Calculated properties

| crystal | symmetry | case | theory | remark | ω_max(Γ) [cm⁻¹] |
|---|---|---|---|---|---|
| In4GaPAs4 | R3m | ε_biax = +1.5% in the (0001) plane | DFT (r2SCAN) | without LO-TO splitting | 343 |